Computed values

| Formula | Space group | Theory | Remark | Energy of mixing from LiNbFeSn and LiNbOsSn in the F-43m structure [meV/atom] |
|---|---|---|---|---|
| Fe2Li3Nb3OsSn3 | Imm2 | DFT-LDA | doubtful: it includes the strain energy of another functional's geometry | 6.053 |